| crystal | case | functional | remark | result |
|---|---|---|---|---|
| hydrogen-passivated silicon (110) surface outside the reaction site | reaction Si2H6(g) → SiH3* + SiH3* (dissociative adsorption) at two bonded surface atoms (bare Si and bare Si), 1.25 nm² cell | transition-state theory on HSE06-D3(BJ)//r²SCAN+rVV10 with a ωB97M-V cluster correction | r2SCAN+rVV10 missed its lab check on barriers | log10 of the rate of crossing the barrier in s⁻¹ (from the gas at 1 Torr, per free site, 400 °C) 1.1; log10 of the rate of crossing the barrier in s⁻¹ (from the gas at 1 Torr, per free site, 600 °C) 1.3; log10 of the rate of crossing the barrier in s⁻¹ (from the gas at 1 Torr, per free site, 800 °C) 1.5; log10 of the rate of crossing the barrier in s⁻¹ (from the gas at 1 Torr, per free site, 1000 °C) 1.6; log10 of the rate constant of crossing the barrier in s⁻¹ (from the adsorbed state, 400 °C) 8.3; log10 of the rate constant of crossing the barrier in s⁻¹ (from the adsorbed state, 600 °C) 9.3 |
| α-cristobalite SiO2(101) with 4.9 single Si-OH groups per nm² | reaction O-HfCl3* + iPrOH → O-HfCl2(OiPr)* + HCl (co-reactant's ligand exchange; following O-H* + HfCl4 → O-HfCl3* + HCl; the grafted Hf is bonded to one O and one OH of the surface), 1.63 nm² cell | transition-state theory on ωB97M-V//r²SCAN+rVV10 | r2SCAN+rVV10 missed its lab check on barriers; the products lie above the transition state | log10 of the rate of crossing the barrier in s⁻¹ (from the gas at 1 Torr, per free site, 200 °C) 1.8; log10 of the rate of crossing the barrier in s⁻¹ (from the gas at 1 Torr, per free site, 300 °C) 1.5; log10 of the rate of crossing the barrier in s⁻¹ (from the gas at 1 Torr, per free site, 400 °C) 1.3; log10 of the rate constant of crossing the barrier in s⁻¹ (from the adsorbed state, 100 °C) -0.9; log10 of the rate constant of crossing the barrier in s⁻¹ (from the adsorbed state, 200 °C) 2.0; log10 of the rate constant of crossing the barrier in s⁻¹ (from the adsorbed state, 300 °C) 3.9 |
| clean Ge(001)-(2×1) | reaction GeH4(g) → GeH3* + H* (dissociative adsorption; GeH3 goes to the Ge atom and H to the Si atom) at the two atoms of one dimer (bare Ge and bare Si), 2.56 nm² cell | transition-state theory on r²SCAN+rVV10 | this method missed its lab check on barriers | log10 of the rate of crossing the barrier in s⁻¹ (from the gas at 1 Torr, per free site, 300 °C) 2.5; log10 of the rate of crossing the barrier in s⁻¹ (from the gas at 1 Torr, per free site, 400 °C) 2.6; log10 of the rate of crossing the barrier in s⁻¹ (from the gas at 1 Torr, per free site, 500 °C) 2.7; log10 of the rate constant of crossing the barrier in s⁻¹ (from the adsorbed state, 300 °C) 8.7; log10 of the rate constant of crossing the barrier in s⁻¹ (from the adsorbed state, 400 °C) 9.2; log10 of the rate constant of crossing the barrier in s⁻¹ (from the adsorbed state, 500 °C) 9.6 |